Simulation summary

According to binary-encounter-Bethe (BEB) theory on Hartree-Fock orbitals with an ωB97M-V threshold, gaseous GaH(NH2) (name: amidohydridogallium) (remark: not checked against measurements) has a total electron-impact ionization cross section at 50 eV of 5.93 Å², a total electron-impact ionization cross section at 70 eV of 6.19 Å², a total electron-impact ionization cross section at 100 eV of 6.01 Å², a total electron-impact ionization cross section at 200 eV of 4.88 Å², a total electron-impact ionization cross section at 500 eV of 3.05 Å² and a total electron-impact ionization cross section at 1000 eV of 1.93 Å².

According to rev-vdW-DF2, the P_Ir defect 0.8 Å beneath the Si-terminated (011) surface of IrSi (axis convention b < a < c, P relaxes away from the substitutional site) (remark: metastable, as the impurity lies lower away from the site) has a signed vertical distance of P above the clean slab's top atoms of 0.22 angstrom, a P offset from the lattice site of 1.32 angstrom, a shortest P–Ir distance of 2.33 angstrom, a shortest P–Si distance of 2.42 angstrom, an AIM atomic charge q_P of -0.35 e and a largest shift in a host atom's position of 0.54 angstrom.

According to PBEsol, polar orthorhombic (Pca21) HfO2 with Ca on 3.12% of the cation sites and compensating vacancies on 1.56% of the O sites ((111) film at +1% biaxial strain, one quasi-random Hf31CaO63 cell, uniform polarization reversal with the polar and spacer layers swapping roles) (remark: not checked against measurements) has an energy of the switched state referenced to the as-built state, dopants staying on the same sites of 14.4 meV per formula unit and a spontaneous polarization P$_{s}$ (half the switched charge along c) of 48.6 μC/cm².

At the LC-ωPBE-D3(BJ)/SMD//B3LYP-D4 level, Ge-O bond breaking by H$_{2}$O$_{2}$(aq), without O-O scission, in GeO$_{2}$ modeled as a GeF$_{3}$-OGe(OH)$_{3}$ cluster (associative pathway, 3 additional explicit waters, etchant concentration 1 mol/L) (remark: this method missed its lab check) shows a Gibbs free energy of the fifth intermediate (adduct) relative to the separated reactants at 25 °C of 2.7 kJ mol⁻¹, a Gibbs energy ΔG of transition state 6 (germanium–oxygen bond cleavage) at 25 °C referenced to the reactants at infinite separation of 10.8 kJ mol⁻¹ and a Gibbs free energy of the product complex relative to the separated reactants at 25 °C of -12.1 kJ mol⁻¹.

According to rev-vdW-DF2, the reaction SiCl3F* → SiCl2F* + Cl* on Si-terminated NiSi2(111) has a r(Si···Cl) of the scissile bond in the transition structure of 2.25 angstrom, an imaginary frequency of the transition state (magnitude, rigid slab) of 74 cm^-1, a q$_{ads}$(TS), net Bader charge of -0.44 e and a zero-point vibrational energy correction to the forward reaction barrier of -0.03 eV.

At the HSE06 on r²SCAN geometries level, a Ga atom (bonded to 4 O at 1.82 to 1.89 Å) in amorphous In-Ga mixed oxide with a molar In-to-Ga ratio of 1:2 (pristine structure from quench run 1) (remark: such values missed their lab check; a learned potential made the glass; the sign means little, as η is near 1) shows a gallium-71 quadrupolar coupling C_Q of -17.9 MHz.

According to RPBE//rev-vdW-DF2, the reaction SiCl3CH3* → CH3* + SiCl3* on Si-terminated MnP-type RhSi(011) (axes b < a < c) (remark: not checked against measurements) has a reaction energy at infinite separation of the adsorbed species of -0.46 eV.

At the ωB97M-V/C-PCM//B3LYP-D4 level, the reaction Si(OSiH$_{3}$)$_{3}$-OH + CH3COOH (aq, Si-O cleavage, SiO$_{2}$ cluster model) (associative pathway, 3 additional explicit waters, etchant concentration 1 mol/L) (remark: this method missed its lab check) shows a free energy of the pre-reaction complex with respect to the isolated reactants at 25 °C of 20.2 kJ mol⁻¹, an activation free energy ΔG‡ from the isolated reactants to TS1 at 25 °C (H transfer with formation of the Si-O bond) of 66.1 kJ mol⁻¹, a free energy of the adduct intermediate relative to the isolated reactants at 25 °C of 59.5 kJ mol⁻¹, a ΔG(isolated reactants → transition state 2) for cleavage of the Si–O bond at 25 °C of 64.4 kJ mol⁻¹ and a Gibbs free energy of the product complex relative to the separated reactants at 25 °C of 51.7 kJ mol⁻¹.

According to HSE06 on r²SCAN geometries, a Ga atom (neighbours O at 1.83, 1.83 and 1.88 Å; nearest metal Zn at 2.83 Å; 1.61 Å from the defect) with the most spin in its sphere at an O vacancy (charge +1; the missing O was bonded to 1 In, 1 Ga and 2 Zn; nearest metals Ga at 1.6 Å, Zn at 2.1 Å, In at 2.3 Å, Zn at 2.7 Å and Ga at 3.4 Å) in amorphous InGaZnO$_{4}$ cooled from the melt at 270 K/ps (remark: a learned potential made the glass; the structure isn't a minimum in HSE06; this form is never the stable one in HSE06) has a s-like net spin within the atom's PAW radius of 0.093 electrons, a p-orbital spin population in the atom's PAW sphere of 0.108 electrons and a n$_{d}$↑ − n$_{d}$↓ in the atom's PAW sphere of 0.007 electrons.

According to transition-state theory on r²SCAN+rVV10, the etch step *Hf + *NH2 + HF(g) + NH3(g) → *Hf-F + NH3(g) + NH3(g) (HF turning NH2 into NH3, with NH3 as the proton's relay) on aminated monoclinic HfO2(001), with 3.8 bridging NH2 and 3.8 bridging OH per nm² (1.06 nm² cell) (remark: not checked against measurements; a lower path may exist; the products lie above the transition state; the surface is metastable, as it has a lower form) has a log10(k/s⁻¹) from the adsorbed state at 25 °C of 10.9, a log10(k/s⁻¹) from the adsorbed state at 250 °C of 11.6 and a log10(k/s⁻¹) from the adsorbed state at 600 °C of 11.9.

At the HISS level, a Si dangling bond (backed by three N) near the interface of SiO2 on Si3N4 (model 2) (z = 2.3 Å into amorphous Si$_{3}$N$_{4}$, with z = 0 at interface 1) (remark: one site in one model; the same calculation in HSE06 missed its lab check) shows an ε(+1/0) − E$_{VBM}$, a-Si$_{3}$N$_{4}$ of 1.82 eV and an ε(0/-1) − E$_{VBM}$, a-Si$_{3}$N$_{4}$ of 3.33 eV.

According to RPBE//rev-vdW-DF2, the step Ta(C$_{2}$H$_{5}$)F$_{4}$* + H* → TaF$_{4}$* + C$_{2}$H$_{6}$* on Al$_{3}$Ta(110) with Al termination (remark: a lower minimum lies just before the saddle) has an activation energy relative to the separately adsorbed reactants of 0.16 eV.

At the PBEsol on r²SCAN+rVV10 geometries level, a shorted ferroelectric capacitor of (001)-oriented Hf$_{0.5}$Zr$_{0.5}$O$_{2}$ (space group Pca2_1) with LaO-terminated LaNiO$_{3}$(001) electrodes (8 cation planes thick, ordered alloy, cubic perovskite LaNiO3 strained to fit the film, abrupt single-domain model, polarization counted from cubic fluorite) (remark: not checked against measurements; the electrode is strained by up to 6.2%; an electrode reconstructed) shows an out-of-plane electric field in the film (negative when opposite to the polarization) of -1.7 MV/cm.

According to HSE06, monoclinic (P21/c) HfO2 with Ni on 3.12% of the cation sites and compensating vacancies on 1.56% of the O sites (stress-free, one quasi-random Hf31NiO63 cell) has an ε$_{r}$^S (static, mean) of 17.1, a smallest principal static relative permittivity, strain-clamped of 14.2, an intermediate principal value of the clamped static dielectric tensor of 18.4 and a maximum principal value of the clamped static dielectric tensor (constant strain) of 18.7.

According to rev-vdW-DF2//r²SCAN+rVV10, EtOH adsorbed on fluorinated anatase TiO2(101), with 5.2 terminal F and 5.2 bridging F per nm² (coverage 0.86 per nm², intact) (remark: not checked against measurements) has an adsorption energy (negative if bound) of -0.54 eV.

According to r²SCAN+rVV10, the band of the symmetric Si-H stretch of SiH2 bonded to Ge and Si (mixed with the Si-H stretch of SiH3 bonded to Si; one mode per cell) at the reacting site after the step Si2H6(g) → Si2H5* + H* (at neighbouring atoms of two dimers in one row (bare Si and bare Ge)) on clean Si(001)-2×1 (2.4 nm² cell) (remark: the product may have lower forms) has a ν̃_harm of 2192 cm^-1, a 0→1 transition wavenumber (Morse oscillator estimate) of 2114 cm^-1 and a harmonic frequency with H replaced by D of 1578 cm^-1.

According to HSE06, a pair made of C on the O site and an O-site vacancy in OZn (in the lowest-energy configuration along its migration path) (remark: a rival form or path lies close; not checked against measurements) has a defect relaxation volume for q = 0 of 6.8 Å^3.

According to HSE06, wurtzite Al0.67Sc0.33N with Si on 18.8% of the cation sites and compensating vacancies on 6.25% of the cation sites (stress-free, one quasi-random Al20Sc16Si9N48 cell) has a static dielectric constant in the c-plane, strain-clamped of 9.73 and a static dielectric constant along c at fixed strain of 15.11.

According to ωB97M-V/SMD//B3LYP-D4 with no outer waters, [Cu(C$_{3}$H$_{4}$N$_{2}$)$_{2}$]⁺(aq) (linear, singlet, ligand bound by 2 ring N, protonated at ring N ×2; ligand, in any protonation state: pyrazole) has an orbital energy of the HOMO of -9.464 eV, an energy of the lowest unoccupied molecular orbital (which may be diffuse) of 0.803 eV, a solvation free energy (continuum model) of -211.4 kJ mol⁻¹ and an electric dipole moment with respect to the center of mass of 3.97 D.

According to r2SCAN, an In atom (bonded to 6 O; 3.81 Å from the defect) at an O vacancy (charge 0; the missing O was bonded to 4 In; nearest metals In at 1.5 Å, In at 2.1 Å, In at 2.2 Å, In at 2.6 Å and Zn at 3.7 Å) in non-crystalline In–Ga–Zn oxide with [In]:[Ga]:[Zn] = 5:1:6 (remark: not checked against measurements; a learned potential made the glass; with the core hole its sign may differ) has an In 1s BE shift (initial state only) vs. mean In BE of the defect-free film of -0.38 eV and an initial-state In 1s core-level binding energy shift relative to the same atom in the defect-free structure of -0.05 eV.

According to r²SCAN+rVV10//rev-vdW-DF2, AlCl2F* dissociation to AlCl2* + F* on the RhAl(110) surface exposing both Al and Rh (remark: this method puts whole depositions too far uphill) has a reaction energy at infinite separation of the adsorbed species of 0.75 eV.

According to ωB97M-V//ωB97X-D3(BJ), the gas-phase dissociative electron attachment e⁻ + RhCp(CO)(PMe3) → Rh(CO)(PMe3) + Cp⁻ (remark: not checked against measurements) has a reaction threshold energy from thermochemistry at 0 K of 1.82 eV.

At the ωB97X-D3(BJ) level, the insertion channel of the gas-phase SiCl$_{2}$ + SiH$_{2}$I$_{2}$ reaction leading to SiHCl$_{2}$SiHI$_{2}$ shows a Hirshfeld charge on the less positive Si at the reaction site in the product of 0.15 e and a Hirshfeld charge on the more positive Si at the reaction site in the product of 0.24 e.

At the transition-state theory on ωB97M-V//r²SCAN+rVV10 with a CCSD(T) cluster correction level, the reaction O-Si(nPr)Cl2* + H2O → O-SiCl2(OH)* + C3H8 (co-reactant's ligand exchange; following O-H* + Si(nPr)Cl3 → O-Si(nPr)Cl2* + HCl; the grafted Si is bonded to one O of the surface) on α-cristobalite SiO2(101) with 4.9 single silanols per nm² (1.63 nm² cell) (remark: r2SCAN+rVV10 missed its lab check on barriers; a higher saddle may lie on the way) shows a log10(k/s⁻¹) from the adsorbed state at 300 °C of -9.2 and a log10(k/s⁻¹) from the adsorbed state at 400 °C of -6.2.